Computed values

According to r2SCAN+rVV10, orthorhombic Pb3O2I2 in Pnma has an electrons per atom (filled shells, I 5p) of 5.3 and a band centre from the valence band top (filled shells, I 5p) of -1.61 eV. At the DFT (r2SCAN) level, Ba4PuN5 in I4 shows an electrons per atom (filled shells, Ba 5p) of 5.9, a band centre from the valence band top (filled shells, Ba 5p) of -12.82 eV, an electrons per atom (filled shells, Pu 6d) of 2.1, a band centre from the valence band top (filled shells, Pu 6d) of -2.68 eV, an electrons per atom (filled shells, Pu 5f) of 5.0 and a band centre from the valence band top (filled shells, Pu 5f) of -1.57 eV. According to DFT (r2SCAN), Mg2RhPd2Zn5 in P4/mbm has an electrons per atom (filled shells, Rh 4d) of 8.8, a band centre from the Fermi level (filled shells, Rh 4d) of -2.08 eV, an electrons per atom (filled shells, Pd 4d) of 9.6, a band centre from the Fermi level (filled shells, Pd 4d) of -3.64 eV, an electrons per atom (filled shells, Zn 3d) of 10 and a band centre from the Fermi level (filled shells, Zn 3d) of -7.52 eV. At the DFT (r2SCAN) level, rhombohedral Gd6BiO12 in R-3 shows an electrons per atom (filled shells, Bi 6p) of 1.1, a band centre from the Fermi level (filled shells, Bi 6p) of -4.10 eV, an electrons per atom (filled shells, O 2p) of 4.9 and a band centre from the Fermi level (filled shells, O 2p) of -1.93 eV. According to DFT (r2SCAN), rhombohedral Ra3Cu2H8 in R-3m has an electrons per atom (filled shells, Cu 3d) of 9.8, a band centre from the valence band top (filled shells, Cu 3d) of -1.80 eV, an electrons per atom (filled shells, H 1s) of 1.6 and a band centre from the valence band top (filled shells, H 1s) of -3.12 eV. According to DFT (r2SCAN), hexagonal IrAl6Ge2 in P-62m has an electrons per atom (filled shells, Ir 5d) of 8.2, a band centre from the Fermi level (filled shells, Ir 5d) of -4.00 eV, an electrons per atom (filled shells, Al 3p) of 1.9, a band centre from the Fermi level (filled shells, Al 3p) of -4.92 eV, an electrons per atom (filled shells, Ge 4s) of 1.3 and a band centre from the Fermi level (filled shells, Ge 4s) of -8.97 eV. At the DFT (r2SCAN) level, tetragonal GdCoGa5 in P4/mmm shows an electrons per atom (filled shells, Gd 5d) of 2.7, a band centre from the Fermi level (filled shells, Gd 5d) of -2.97 eV, an electrons per atom (filled shells, Gd 4f) of 7.0, a band centre from the Fermi level (filled shells, Gd 4f) of -4.95 eV, an electrons per atom (filled shells, Co 3d) of 8.0 and a band centre from the Fermi level (filled shells, Co 3d) of -1.79 eV. At the r2SCAN+rVV10 level, monoclinic RbRe2O2F9 in P2/c shows an electrons per atom (filled shells, Rb 4p) of 6.0, a band centre from the valence band top (filled shells, Rb 4p) of -9.09 eV, an electrons per atom (filled shells, Re 5d) of 3.8, a band centre from the valence band top (filled shells, Re 5d) of -6.28 eV, an electrons per atom (filled shells, O 2p) of 4.4 and a band centre from the valence band top (filled shells, O 2p) of -5.01 eV.